First-principles data

crystal	symmetry	case	functional	remark	result
Rb2H2Te	C2/c	-	r²SCAN+rVV10	has imaginary modes	phonon cutoff frequency 4256 cm-1
Ta2Bi2CaO9	Cmc21	-	DFT-r2SCAN	-	stiffness coefficient c11 138 GPa; stiffness coefficient c12 48.8 GPa; stiffness coefficient c13 23.7 GPa; stiffness coefficient c22 210 GPa; stiffness coefficient c23 42.0 GPa; stiffness coefficient c33 188 GPa
SrSbAsO6	P312	-	DFT-r2SCAN	-	static relative permittivity 9.3
MgZr4O9	C2/m	holes	r²SCAN with spin–orbit coupling	The holes are so heavy that they may hop rather than move in bands, which the calculation assumes	absolute Seebeck coefficient S(T = 300 K) at doping level N = 1e+18 cm⁻³ 629 uV/K; absolute Seebeck coefficient S(T = 300 K) at doping level N = 1e+19 cm⁻³ 430 uV/K; absolute Seebeck coefficient S(T = 300 K) at doping level N = 1e+20 cm⁻³ 235 uV/K; absolute Seebeck coefficient S(T = 300 K) at doping level N = 1e+21 cm⁻³ 61 uV/K